compound; symmetry; functional; remark; result
Cs6AlSb3; P21/m; r2SCAN+rVV10; -; bulk modulus B0 15 GPa
Ti2Pt3Cu2; C2/m; r2SCAN meta-GGA; -; ρλ product along the least favorable axis 18.8 ×10⁻¹⁶ Ω m²
FeIn2AlO6; R3; r2SCAN+U; -; "number of 3p electrons per aluminum atom in filled states 0.6; aluminum 3p band centre (filled states only, valence band top at zero) -3.68 eV; number of 2p electrons per oxygen atom in filled states 5.0; oxygen 2p band centre (filled states only, valence band top at zero) -2.38 eV"
Rb2HgSe2; Ibam; r2SCAN+rVV10; -; "me*[001] 0.25 m₀; electron m* (∥ a) 0.30 m₀; electron effective mass along b 0.32 m₀"
Sr2IrSi; Amm2; r2SCAN meta-GGA; -; "Re(ε) at 633 nm -1.9; dielectric loss factor ε″ at 633 nm wavelength 15"
LaHfTaN3; P21/m; r2SCAN meta-GGA; -; "average atomic basin volume of lanthanum from Bader analysis 17.7 Å³; average atomic basin volume of hafnium from Bader analysis 11.7 Å³; average atomic basin volume of tantalum from Bader analysis 13.0 Å³; average atomic basin volume of nitrogen from Bader analysis 12.3 Å³"
P; Pmna; r2SCAN+rVV10; -; "CIELAB lightness L* 65; a* coordinate in CIELAB color space 0.00; color parameter b* 0.00; CIELAB chroma C* 0.00"
PtCrTiO6; P42nm; r2SCAN meta-GGA; -; "average atomic basin volume of platinum from Bader analysis 12.1 Å³; average atomic basin volume of chromium from Bader analysis 6.9 Å³; average atomic basin volume of titanium from Bader analysis 6.8 Å³; average atomic basin volume of oxygen from Bader analysis 11.1 Å³"
LiRhSnO4; Imma; r2SCAN meta-GGA; -; "E_hull 0.0 meV atom⁻¹; crystal binding energy relative to isolated atoms 4.72 eV/atom; mass density 5.93 g cm⁻³; ΔHf (incl. SOC) -1.624 eV/atom"
DyH2I; R-3m; r2SCAN+rVV10 shifted to the HSE06 gap; -; "index of refraction at 589 nm for light polarized perpendicular to the c-axis 2.66; RI at 589 nm (along c) 2.48"
PrZr2F11; Ibam; r2SCAN shifted to the HSE06 gap; 4f levels left out; "absorption threshold for vertical transitions at α = 1 μm⁻¹ 8.63 eV; theoretical excess of the optical onset over the energy gap 0.32 eV; absorption threshold for vertical transitions at α = 10 μm⁻¹ 8.97 eV; direct absorption coefficient at 589 nm 0.00 per μm; limiting efficiency of a 0.5-micrometre-thick solar cell based on the direct absorption spectrum 0.0 %"
Ag(C6H6N4)(PF6); P-1; r2SCAN+rVV10; -; "number of 2p electrons per nitrogen atom in filled states 3.4; nitrogen 2p band centre (filled states only, valence band top at zero) -6.05 eV; number of 1s electrons per hydrogen atom in filled states 0.6; hydrogen 1s band centre (filled states only, valence band top at zero) -7.79 eV; number of 2p electrons per fluorine atom in filled states 5.6; fluorine 2p band centre (filled states only, valence band top at zero) -5.74 eV"
CsNaCuAs; P21/m; r2SCAN+rVV10; -; "valence-band hole effective mass at an angle of 5° to c 0.69 m₀; hole mass along the b-axis 1.4 m₀; effective mass of holes at 5° to the bc-plane normal 2.0 m₀"
Zr4AuC2Bi; P-6m2; r2SCAN meta-GGA; -; "Re(ε) at 633 nm -0.14; dielectric loss factor ε″ at 633 nm wavelength 18"
Sc2MgAu3; P4/mmm; r2SCAN meta-GGA; -; "bare plasma frequency ωpl 5.65 eV; Fermi-surface rms average of vF 6.41 ×10⁵ m/s; λ × ρ0 10.7 ×10⁻¹⁶ Ω m²; ωp,min 5.45 eV; largest principal plasma frequency 5.75 eV; resistivity–mean free path product along the best axis 10.3 ×10⁻¹⁶ Ω m²"
V3PtC; Pm-3m; r2SCAN meta-GGA; -; average spin moment ms per V site including the moments it induces 0.87 μB